Calculated properties

| Compound | Symmetry | System | observed | Functional | Result |
|---|---|---|---|---|---|
| ZrTeSeS | No. 11 | at T = 300 K | - | r²SCAN+rVV10 | grain-interior phonon thermal conductivity parallel to a at 100 nm grain size 3.3 W/mK; single-grain lattice thermal conductivity κl (b axis, 100 nm grain) 4.6 W/mK; c-axis κph within one 100 nm crystallite 0.73 W/mK |
| Ba3SrSn2O6 | P-3m1 | - | - | HSE06 hybrid DFT | high-frequency dielectric constant 4.23; RI 2.06; birefringence magnitude 0.032; sub-bandgap reflectance 0.120; electronic polarizability αe 29.8 Å³ per formula unit |
| HfSeS | No. 156 | - | HfSeS (CdI2 type, P-3m1): electronic permittivity 9.8 (in the basal plane, 298 K, infrared reflectance) | r²SCAN and r²SCAN+rVV10 | high-frequency dielectric constant 8.64; phonon contribution to the static permittivity 19.2; RI 2.94; birefringence magnitude 0.931; sub-bandgap reflectance 0.242; electronic polarizability αe 12.2 Å³ per formula unit |
| GaAl2P3 | No. 9 | - | - | r2SCAN meta-GGA | largest squared electromechanical coupling factor for thickness-shear vibration 0.0 %; max. e31,f (clamped film) 0.05 C/m2; maximum energy harvesting figure of merit 0 GPa |
| ScInS3 | Cmc21 | - | - | r²SCAN+rVV10 and r²SCAN | Raman shift Δν̃ of the most intense peak 307 cm⁻¹; percentage share of the strongest Raman line in the spectrum's area 22; Raman scattering efficiency of the most intense mode 830 ×10⁻⁹ per cm per sr; Raman scattering efficiency integrated over the whole spectrum 3800 ×10⁻⁹ per cm per sr; ⟨ε∞⟩ 6.19 |
| Sr2VN3 | No. 15 | at T = 600 K | - | r2SCAN meta-GGA | phonon frequency below which 50% of the heat is carried for a grain size of 100 nm 106 cm⁻¹; phonon frequency below which 90% of the heat is carried for a grain size of 100 nm 454 cm⁻¹ |
| WO2F | C2/c | at 300 K | - | r²SCAN+U | median phonon mean free path for heat conduction 12 nm; median velocity of the phonons responsible for heat conduction 4.4 km s⁻¹; κ-weighted median phonon relaxation time 2.1 ps |
| Ca3V2O7 | No. 8 | - | - | r²SCAN+U | ΔHf -2.99 eV per atom |